Calculated properties

NiPd₂F₉ [P321] by r2SCAN+U -> mean Bader charge on nickel atoms 1.60 e, mean Bader charge on palladium atoms 1.79 e, mean Bader charge on fluorine atoms -0.57 e
Ba2ZnIn3 [Cm] by r²SCAN -> average interband ε₂ between 800 and 2500 nm 21
C₁₆H₁₆N₂O₅S [P2₁] by r2SCAN+rVV10 -> energy above the convex hull 250 meV atom⁻¹, atomisation energy per atom 4.93 eV/atom, ρ 1.54 g cm⁻³
SrFeIrO6 [P312] by r2SCAN+U -> Fe 3d electron count per atom (filled states) 5.6, barycentre of the filled part of the Fe 3d band referenced to the valence band edge E_v -5.83 eV, Ir 5d electron count per atom (filled states) 6.0, barycentre of the filled part of the Ir 5d band referenced to the valence band edge E_v -5.00 eV, O 2p electron count per atom (filled states) 4.9, barycentre of the filled part of the O 2p band referenced to the valence band edge E_v -3.06 eV
Ta4MoSe10 [R3m] by r2SCAN+rVV10 -> net magnetic moment μ 0.2 Bohr magnetons per atom
TiTaZn4 [F-43m] by r²SCAN -> reflectivity for light of wavelength 450 nm 47 %, reflectivity for light of wavelength 550 nm 53 %, reflectivity for light of wavelength 633 nm 54 %, reflectivity for light of wavelength 650 nm 54 %
Ca2Pt4Al3Si [P-4m2] by r²SCAN -> volume per atom 18 Å^3/atom
AsSe₂ [C2/m] by r2SCAN+rVV10 -> G-modulus 12.9 GPa, modulus of elasticity 33.8 GPa, transverse contraction ratio 0.31, ρ 5.19 g cm⁻³, bulk modulus of elasticity 22.8 GPa, universal anisotropy factor A_U 6.0
Ba₂BiInSe₅ [Cmc2₁] by r2SCAN+rVV10 -> Pugh's ratio B/G 1.95, speed of sound (longitudinal) 3.37 km/s, shear wave velocity 1.86 km/s, v_m 2.07 km/s, characteristic Debye temperature Θ 198 K, κ_ph,min 0.41 W/m·K
TmZn₁₂ [I4/mmm] by r²SCAN -> L* 85, redness (a*) -2, b* -5, metric chroma C*_ab 5
BiZnInS₄ [Imma] by r²SCAN -> rate of change of the band gap with pressure 18.3 meV/GPa, calculated band gap volume deformation potential -1.29 eV, calculated direct-gap volume deformation potential a_V -3.30 eV, bulk modulus of elasticity 70.3 GPa
C10H24Cl2GeP2 [C2/c] by r2SCAN+rVV10 -> energy above the convex hull 41 meV atom⁻¹, atomisation energy per atom 4.02 eV/atom, ρ 1.59 g cm⁻³
Mg₂AuGe [P4/mmm] by r²SCAN -> shortest Mg–Au bond length 2.89 Å, shortest Mg–Ge bond length 2.89 Å
Sr₂Pd₂Ga [C2/c] by r²SCAN -> calculated bandgap energy 0.0 eV
Cr₄N [I4₁md] by r²SCAN -> Cr 3d electron count per atom (filled states) 4.9, mean energy of the filled chromium 3d states measured from the Fermi level -2.18 eV, N 2p electron count per atom (filled states) 4.2, mean energy of the filled nitrogen 2p states measured from the Fermi level -6.19 eV
La3Ag8Al3 [C2/m] by r²SCAN -> spectral width of the hyperbolic regime 0.00 eV, average interband ε₂ between 800 and 2500 nm 41